{"compound": "amorphous InGaZnO4", "system": "H atom (of a hydroxyl; nearest O at 0.969 and 2.18 Å; its O has Ga at 1.95 Å (which has 4 O), In at 2.24 Å (6 O), In at 2.57 Å (5 O)) at interstitial H (charge +1; as a hydroxyl; nearest metals Ga at 2.5 Å, In at 2.6 Å, In at 2.8 Å, Zn at 2.8 Å and Ga at 2.8 Å)", "method": "r2SCAN", "remark": "such values missed their lab check, which had only other elements; a learned potential made the glass", "²H quadrupolar coupling constant (C_Q) [MHz]": 0.289, "asymmetry ηQ of the quadrupole coupling tensor": 0.03}